Computed values

- Pt₂Ni₃CuAl₆ [Amm2], neutral Ni-on-Al antisite defect (Ni(Al)) (next to 6 Al, 2 Cu, 2 Ni and 4 Pt), 24-atom cell, μi = μi(pure element): BEEF-vdW (remark: doubtful: it includes the strain energy of another functional's geometry) formation energy 0.6 eV
- Bi₂Sb₄S₂Te₇ [P3m1], neutral missing Te atom (V(Te)) (site 3 of 7), 45-atom cell, μi = μi(pure element): vdW-DF-cx (remark: doubtful: it includes the strain energy of another functional's geometry) formation energy 1.7 eV
- Ti₄NiAgAl₆ [Imm2], neutral Ni-on-Al antisite defect (Ni(Al)) (site 4 of 6), 24-atom cell, μi = μi(pure element): PBEsol formation energy 0.3 eV
- BiInSb₂Te₆ [P1], neutral missing Sb atom (V(Sb)) (site 2 of 2), 30-atom cell, μi = μi(pure element): rVV10 formation energy 1.9 eV
- Ga₄Al₄NP₇ [Cm], neutral O at an interstitial site (Oᵢ), 32-atom cell, μi = μi(pure element): TPSS (remark: doubtful: it includes the strain energy of another functional's geometry) formation energy -2.1 eV
- Ge₂Si₃ [Cm], neutral missing Ge atom (V(Ge)) (site 3 of 4), Ge-rich limit, 30-atom supercell: AM05 (remark: doubtful: it includes the strain energy of another functional's geometry) formation energy 3.4 eV
- NaCl-type indium monotelluride, neutral missing Te atom (V(Te)), In-rich limit, 32-atom supercell: MACE-MPA-0 (machine-learned potential) formation energy 0.5 eV
- YNb3Fe8 [P3m1], neutral Fe vacancy (next to 6 Fe, 3 Nb and 3 Y), 36-atom cell, from the pure elements: PBEsol formation energy 1.3 eV
- ScIn₃Ga₂N₆ [P3m1], neutral Sc-on-Ga antisite defect (Sc(Ga)) (site 1 of 2), 36-atom cell, μi = μi(pure element): r2SCAN+D3(BJ)-ATM formation energy -2.9 eV
- Al₈PAs₅Sb₂ [Pm], neutral Sb-on-As antisite defect (Sb(As)) (site 4 of 5), 48-atom cell, μi = μi(pure element): HSE06 (remark: doubtful: it includes the strain energy of another functional's geometry) formation energy 0.8 eV
- Ag₆Sn₅ [C2/m], neutral missing Ag atom (V(Ag)) (12-fold site), Ag-rich limit, 33-atom supercell: LDA (remark: doubtful: it includes the strain energy of another functional's geometry) formation energy 0.7 eV
- HgZn2STe2 [P3m1], neutral S-on-Te antisite (next to 3 Hg and 1 Zn), 24-atom cell, from the pure elements: r2SCAN+D3(BJ)-ATM+SOC (remark: doubtful: it includes the strain energy of another functional's geometry) formation energy -0.5 eV
- Ir₇Pt [Fm3̄m], neutral missing Ir atom (V(Ir)) (next to 12 Ir), Ir-rich limit, 32-atom supercell: HSE06 (remark: doubtful: it includes the strain energy of another functional's geometry) formation energy 2.3 eV
- VMoF₆ [R3̄], neutral missing vanadium atom (Va(V)), 32-atom cell, μi = μi(pure element): LDA (remark: doubtful: it includes the strain energy of another functional's geometry) formation energy 2.3 eV
- Sr2Pt3PdAl4 [P-4m2], neutral Pt vacancy (4-fold site), 30-atom cell, from the pure elements: r2SCAN formation energy 2.6 eV
- Zr₈Bi [I4/mmm], neutral missing Zr atom (V(Zr)) (next to 1 Bi and 11 Zr), Zr-rich limit, 27-atom supercell: r2SCAN+SOC (remark: doubtful: it includes the strain energy of another functional's geometry) formation energy 2.3 eV
- Pt₂NiGe₄ [R3̄m], neutral missing Ge atom (V(Ge)) (6-fold site), 28-atom cell, μi = μi(pure element): HSE06 (remark: doubtful: it includes the strain energy of another functional's geometry) formation energy 1.8 eV
- Y₂Sc₅InN₈ [P4/mmm], neutral missing N atom (V(N)) (next to 1 In, 4 Sc and 1 Y), 32-atom cell, μi = μi(pure element): HSE06 (remark: doubtful: it includes the strain energy of another functional's geometry) formation energy 3.2 eV
- TaMo₃S₇Se [P3m1], neutral missing Se atom (V(Se)), 48-atom cell, μi = μi(pure element): r2SCAN+D3(BJ) formation energy 3.0 eV
- CsRbK2OI2 [I4mm], neutral O interstitial, 35-atom cell, from the pure elements: r2SCAN formation energy -1.0 eV
- Hf₅S₂Se₆Te₂ [P3m1], neutral missing Te atom (V(Te)) (site 2 of 2), 45-atom cell, μi = μi(pure element): r2SCAN+D3(BJ)-ATM (remark: doubtful: it includes the strain energy of another functional's geometry) formation energy 2.9 eV
- Sc₂Co₃Pt [R3̄m], neutral missing Sc atom (V(Sc)), 24-atom cell, μi = μi(pure element): HSE06 (remark: doubtful: it includes the strain energy of another functional's geometry) formation energy 2.0 eV
- Pb5SnSe6 [P-3m1], neutral Pb vacancy (site 2 of 3), 36-atom cell, from the pure elements: LDA (remark: doubtful: it includes the strain energy of another functional's geometry) formation energy 2.1 eV
- In₆NP₅ [Pmm2], neutral N interstitial (Nᵢ), 24-atom cell, μi = μi(pure element): r2SCAN+D3(BJ) formation energy 1.8 eV